aminated monoclinic HfO2(001), with 3.8 bridging NH2 and 3.8 bridging OH per nm², then modified (added HCl: 1.9 per nm²), recoil ejection of HfCl from the surface, kick along the outward normal to the group HfCl as a whole with ligands that it shared with its neighbours, which has 6 Hf-O and 1 Cl-Hf bonds to the surface and whose Hf lies 3.18 Å below the highest atom, 1.06 nm² cell at 0 K, one trajectory after a recoil of 25.11 eV, the departing fragment being the kicked atoms with any ligands that hung on them, less any that have broken away by r2SCAN molecular dynamics (remark: may be off, as the trajectory didn't conserve energy well) -> rise of the leaving fragment at t = 11.8 fs 0.55 Å, rise of the leaving fragment at t = 22.3 fs 1.01 Å, rise of the leaving fragment at t = 35.8 fs 1.54 Å, rise of the leaving fragment at t = 49.3 fs 2.03 Å, rise of the leaving fragment at t = 64.3 fs 2.50 Å, rise of the leaving fragment at t = 82.3 fs 3.00 Å